{"formula": "CuAu-I ordered GaInAs2", "case": "sulfur on the arsenic site (S_As), +1 charge state, (001) monolayer superlattice of In and Ga planes approximating the largely random alloy", "xc": "r²SCAN", "remark": "such values missed their lab check; one k-point can split like atoms by about 0.3 eV", "initial-state As 3d core-level shift (CLS) in binding energy vs. pristine bulk, mean over 4 atoms 4.0 Å from the defect centre [eV]": 0.26, "initial-state As 3d core-level shift (CLS) in binding energy vs. pristine bulk, mean over 4 atoms 4.1 Å from the defect centre [eV]": 0.25, "initial-state As 3d core-level shift (CLS) in binding energy vs. pristine bulk, mean over 3 atoms 4.3 Å from the defect centre [eV]": 0.24}
{"formula": "gallium arsenide (GaAs)", "case": "phosphorus on the gallium site (P_Ga), net charge 0 e", "xc": "r²SCAN", "remark": "such values missed their lab check; metastable, as the same atoms form a lower defect; one k-point can split like atoms by about 0.3 eV", "initial-state As 3d core-level shift (CLS) in binding energy vs. pristine bulk, mean over 3 atoms 2.3 Å from the defect centre [eV]": 0.48, "As 3d initial-state CLS (binding-energy scale, perfect-crystal reference) of one atom at a distance of 2.9 Å from the defect centre [eV]": -0.72, "initial-state As 3d core-level shift (CLS) in binding energy vs. pristine bulk, mean over 3 atoms 4.2 Å from the defect centre [eV]": 0.02}